Simulation summary

neltnerite (CaMn6SiO12) was studied in r2SCAN+U, where its mean Bader basin volume (Ca) equals 10.5 Å³, its mean Bader basin volume (Mn) equals 8.3 Å³, its mean Bader basin volume (Si) equals 2.7 Å³ and its mean Bader basin volume (O) equals 12.5 Å³.

Within r²SCAN, CaHf2TiN4 (calcium hafnium titanium nitride) [Imma, no. 74] is found to have a mean Bader basin volume (Ca) of 10.2 Å³, a mean Bader basin volume (Hf) of 10.7 Å³, a mean Bader basin volume (Ti) of 9.3 Å³ and a mean Bader basin volume (N) of 13.1 Å³.

Within r2SCAN+rVV10, Rb2CdBr4 (rubidium cadmium bromide) [P21/m, no. 11] is found to have a mean Bader basin volume (Rb) of 29.3 Å³, a mean Bader basin volume (Cd) of 20.6 Å³ and a mean Bader basin volume (Br) of 43.6 Å³.

KNa2BiBr6 (potassium sodium bismuth bromide) [R3, no. 146] was studied in r2SCAN+rVV10, where its mean Bader basin volume (K) equals 21.9 Å³, its mean Bader basin volume (Na) equals 9.6 Å³, its mean Bader basin volume (Bi) equals 22.4 Å³ and its mean Bader basin volume (Br) equals 42.9 Å³.

Cu2MnAl Heusler alloy was studied in r²SCAN, where its mean Bader basin volume (Cu) equals 15.8 Å³, its mean Bader basin volume (Mn) equals 11.7 Å³ and its mean Bader basin volume (Al) equals 8.2 Å³.

Within r2SCAN+rVV10, Rb5PTe [P4/mmm, no. 123] is found to have a mean Bader basin volume (Rb) of 32.2 Å³, a mean Bader basin volume (P) of 55.7 Å³ and a mean Bader basin volume (Te) of 68.0 Å³.

Within r²SCAN, intermetallic Rh8Pt2Sn [C2/m, no. 12] is found to have a mean Bader basin volume (Rh) of 14.2 Å³, a mean Bader basin volume (Pt) of 15.9 Å³ and a mean Bader basin volume (Sn) of 13.7 Å³.

Within r²SCAN, V3Mn2 [P4/mmm] is found to have a mean Bader basin volume (V) of 11.9 Å³ and a mean Bader basin volume (Mn) of 14.7 Å³.

Within r2SCAN+rVV10, C19H14IN [P-1, no. 2] is found to have a mean Bader basin volume (C) of 10.8 Å³, a mean Bader basin volume (H) of 6.8 Å³, a mean Bader basin volume (N) of 11.8 Å³ and a mean Bader basin volume (I) of 43.0 Å³.

Mn4AlSnC2 [P-6m2] was studied in r²SCAN, where its mean Bader basin volume (Mn) equals 10.8 Å³, its mean Bader basin volume (Al) equals 14.9 Å³, its mean Bader basin volume (Sn) equals 21.1 Å³ and its mean Bader basin volume (C) equals 9.9 Å³.

Within r2SCAN+rVV10, CsRbK2OBr2 [I4mm] is found to have a mean Bader basin volume (Cs) of 39.5 Å³, a mean Bader basin volume (Rb) of 31.1 Å³, a mean Bader basin volume (K) of 20.8 Å³, a mean Bader basin volume (O) of 19.6 Å³ and a mean Bader basin volume (Br) of 47.0 Å³.

intermetallic Nb2Pd9Zn [P4/mmm, no. 123] was studied in r²SCAN, where its mean Bader basin volume (Nb) equals 12.7 Å³, its mean Bader basin volume (Pd) equals 15.9 Å³ and its mean Bader basin volume (Zn) equals 11.8 Å³.

Within r²SCAN, intermetallic Sc3RuPd2Ga3 [P-62m, no. 189] is found to have a mean Bader basin volume (Sc) of 10.8 Å³, a mean Bader basin volume (Ru) of 20.6 Å³, a mean Bader basin volume (Pd) of 23.1 Å³ and a mean Bader basin volume (Ga) of 17.4 Å³.

intermetallic Zr2CoBi [P21/m, no. 11] was studied in r²SCAN, where its mean Bader basin volume (Zr) equals 16.2 Å³, its mean Bader basin volume (Co) equals 20.5 Å³ and its mean Bader basin volume (Bi) equals 31.1 Å³.

C3H8S2 [P21/c, no. 14] was studied in r2SCAN+rVV10, where its mean Bader basin volume (C) equals 10.2 Å³, its mean Bader basin volume (H) equals 6.1 Å³ and its mean Bader basin volume (S) equals 25.6 Å³.

Within r2SCAN+rVV10, intermetallic Ca3Ni [Cmcm, no. 63] is found to have a mean Bader basin volume (Ca) of 22.1 Å³ and a mean Bader basin volume (Ni) of 53.9 Å³.

Within r2SCAN+rVV10, BaS3 (barium sulfide) [P21212, no. 18] is found to have a mean Bader basin volume (Ba) of 26.5 Å³ and a mean Bader basin volume (S) of 26.5 Å³.

Within r2SCAN+U+rVV10, MoF4 (molybdenum fluoride) [P1, no. 1] is found to have a mean Bader basin volume (Mo) of 10.5 Å³ and a mean Bader basin volume (F) of 12.8 Å³.

YAg6Ge2 (yttrium silver germanide) [P4/mmm, no. 123] was studied in r²SCAN, where its mean Bader basin volume (Y) equals 16.8 Å³, its mean Bader basin volume (Ag) equals 18.1 Å³ and its mean Bader basin volume (Ge) equals 21.1 Å³.

Within r2SCAN+rVV10, YIn2GaBr6 [R3] is found to have a mean Bader basin volume (Y) of 14.8 Å³, a mean Bader basin volume (In) of 34.1 Å³, a mean Bader basin volume (Ga) of 24.1 Å³ and a mean Bader basin volume (Br) of 39.2 Å³.

Within r2SCAN+rVV10, HgGeF5 [P-1, no. 2] is found to have a mean Bader basin volume (Hg) of 23.5 Å³, a mean Bader basin volume (Ge) of 5.5 Å³ and a mean Bader basin volume (F) of 14.2 Å³.

intermetallic MnCo4Al5 [P4/mmm, no. 123] was studied in r²SCAN, where its mean Bader basin volume (Mn) equals 16.1 Å³, its mean Bader basin volume (Co) equals 18.1 Å³ and its mean Bader basin volume (Al) equals 5.8 Å³.

Within r²SCAN, CaRhPtAl5 [Imm2] is found to have a mean Bader basin volume (Ca) of 14.4 Å³, a mean Bader basin volume (Rh) of 36.6 Å³, a mean Bader basin volume (Pt) of 38.3 Å³ and a mean Bader basin volume (Al) of 11.0 Å³.

Within r²SCAN, MoCrRh4 [Amm2] is found to have a mean Bader basin volume (Mo) of 12.8 Å³, a mean Bader basin volume (Cr) of 10.1 Å³ and a mean Bader basin volume (Rh) of 15.1 Å³.